Simulation summary

When an O vacancy near the interface of SiO2 on the polar faces of 4H-SiC (5.2 Å into the amorphous SiO2 from interface 1, the Si face, (0001), of 4H-SiC against SiO2, total charge +1, reaction: Si-H-Si → Si-Si + H on a nearby anion) is calculated with r2SCAN + transition-state theory with a kT/h prefactor (remark: one path at one site in one model; the products have a lower arrangement; not checked against measurements), the log10 of the zero-point-corrected reverse rate per second (at 125 °C) is -2.7 and the log10 of the zero-point-corrected reverse rate per second (at 400 °C) is 3.9.
When a near-interfacial In DB backed by one O and two P in the Al2O3/InP(001) heterostructure (In-terminated substrate) (0.4 Å into the InP from interface 2, the lower cation-terminated (001) face of InP against Al2O3, total charge 0, reaction: In• + NH3 → In-NH2 + H) is calculated with HISS + transition-state theory with a kT/h prefactor (remark: one path at one site in one model; the released atom ends up bonded, not free; not checked against measurements), the log10 of the zero-point-corrected reverse rate per second (at 125 °C) is 2.0 and the log10 of the zero-point-corrected reverse rate per second (at 400 °C) is 6.7.